DFT results

Compound, Symmetry, Functional, Electronic DOS in a window of about ±0.2 eV centered on the Fermi energy [states/eV per atom]
Au8Pt, "I4/mmm, No. 139", optPBE-vdW, 0.301